DFT results

[PBEsol] Na5BrI4 (No. 139) (remark: without LO-TO splitting): ω_max(Γ) = 181 cm⁻¹
[HSE06] MgScHf (No. 129): calculated VBM–CBM gap = 0.00 eV
[r2SCAN] Au2Ag (I4/mmm): a-axis length = 2.903 Å, c lattice constant = 12.41 Å
[r2SCAN] Ta2Nb2Mn (No. 139), W on the Ta site (WTa), site fraction 1/10: ΔE_sub = 0.32 eV
[r2SCAN] MgNiH3 (No. 221): volume per atom = 7.2 Å³ per atom
[r2SCAN] V2MoB6 (No. 191), Ti on the vanadium site (Ti_V), site fraction 1/6: average DOS within approximately ±0.4 eV of the Fermi level = 0.378 states/eV per atom
[r²SCAN+rVV10] RbLiRuF6 (P312), (11-20) surface, 5.3 Å film (remark: doubtful: the run may have ended in a false, metastable or unconverged electronic or spin state): magnetic moment = 0.22 μB/atom
[PBEsol] B2 VRu, Lu on the vanadium site (Lu_V), 25% Lu-doped: average DOS within approximately ±0.4 eV of the Fermi level = 1.279 states/eV per atom
[r2SCAN] ZnO (I4/m), (100) surface, 8.2 Å film: valence band maximum below the vacuum level = 5.74 eV [expt.: ZnO (P63mc): ionisation energy = 7.82 eV (photothreshold)]
[HSE06+D3] CdBr2 (cadmium bromide) (No. 12): volume per atom = 30.0 Å³ per atom
[r²SCAN-L] CaCu2Si (P63/mmc) (remark: doubtful): average DOS within approximately ±0.4 eV of the Fermi level = 0.333 states/eV per atom
[WC] Ag5Al3 (No. 115): average DOS within approximately ±0.4 eV of the Fermi level = 0.274 states/eV per atom